DFT results

r2SCAN meta-GGA run on YMgSi in I4/mmm finished: shear elastic modulus = 57 GPa, Young's modulus = 135 GPa
r2SCAN meta-GGA run on LuCuSi in P-6m2 finished: shear elastic modulus = 62 GPa, Young's modulus = 154 GPa
DFT (PBE) run on BCrSi in No. 63 finished: shear elastic modulus = 154 GPa, Young's modulus = 380 GPa
r2SCAN+rVV10 run on Cl6SnTl2 in No. 225 finished: shear elastic modulus = 11.5 GPa, Young's modulus = 30 GPa
DFT (PBE) run on Ga5Nb in No. 139 finished: shear elastic modulus = 56 GPa, Young's modulus = 141 GPa
r2SCAN meta-GGA run on CoRhSi2Sr in No. 119 finished: shear elastic modulus = 67 GPa, Young's modulus = 160 GPa
DFT (PBE) run on MnSi4V in No. 123, no spin finished: shear elastic modulus = 118 GPa, Young's modulus = 292 GPa
r2SCAN+rVV10 run on BaPdS2 in Cmcm finished: shear elastic modulus = 22.2 GPa, Young's modulus = 57.9 GPa